Computed values

HfV3Al2C2 (P3m1), Ti substituting for V (site 3 of 3), 1 in 12 | r2SCAN+SOC | density of states within about 0.4 eV of the Fermi energy: 0.501 states/eV per atom
NbNi2 intermetallic (Fd-3m, cubic), gold dopant on a nickel site, substitution level 1/16 | v2-sregTM | density of states within about 0.4 eV of the Fermi energy: 1.204 states/eV per atom | spin polarisation in the vicinity of the Fermi level: 2.86 % | total spin magnetic moment of the cell: 9.49 μ_B | highest spin magnetic moment among all atomic sites: 0.522 μ_B
Sc3In2Al (P4/mmm), Ge substituting for In, 1 in 8 | DFT-PBEsol | density of states within about 0.4 eV of the Fermi energy: 0.834 states/eV per atom
La6Sn3O2 (lanthanum tin oxide) (I4/mmm, tetragonal) | BEEF-vdW | density of states within about 0.4 eV of the Fermi energy: 0.597 states/eV per atom